Computed values

When 3R-NbS2 [R3m] is calculated with HSE06+D3(BJ), the DOS near EF (about ±0.4 eV) is 0.597 states/eV per atom.